{"compound": "Mn substituting for Ru at the Σ3 (112)[1-10] symmetric tilt grain boundary in RuAl with the CsCl structure", "system": "most stable site, one solute atom per 0.87 nm²", "method": "DFT-r2SCAN", "remark": "the host has moments that may be an artifact", "d_min(Mn-Ru) at the Mn solute [angstrom]": 2.53, "d_min(Mn-Al) at the Mn solute [angstrom]": 2.60, "net Bader charge of the Mn solute [e]": 0.25, "local magnetic moment of the Mn solute from Hirshfeld analysis [Bohr magnetons]": 3.45, "site volume of the Mn solute from Voronoi tessellation [Å3]": 14.1}
{"compound": "O vacancy near the amorphous Al2O3/amorphous InGa3Zn2O8 interface", "system": "1.1 Å into the amorphous InGa3Zn2O8 from interface 1, total charge +2, reaction: H in the O vacancy + H on a nearby anion → the vacancy + H2", "method": "r²SCAN + harmonic transition-state theory", "remark": "one path at one site in one model; only H's modes are counted; no tunnelling; not checked against measurements", "factor by which the reverse reaction is faster with hydrogen than with deuterium at 125 °C": 1.5, "factor by which the reverse reaction is faster with hydrogen than with deuterium at 400 °C": 1.6}
{"compound": "wz-GaN:Zn,Nb with 33.3% Zn and 16.7% Nb as percentages of all cation sites", "system": "stress-free, one quasi-random Ga24Zn16Nb8N48 cell", "method": "DFT-PBEsol", "remark": "not checked against measurements", "a-axis lattice constant [angstrom]": 3.258, "lattice parameter c [angstrom]": 5.205}
{"compound": "cubic Y2O3", "space_group": "Ia-3, #206", "system": "nitrogen–vacancy complex (NO–VO), charge -1, atom: O with 4 Y at 2.25 to 2.29 Å, 3.2 Å from the defect", "method": "DFT-r2SCAN", "remark": "leaves out electrons in basins with no nucleus", "ground-state Bader charge of O [e]": -1.46, "defect-induced change in the Bader charge on oxygen [e]": 0.01}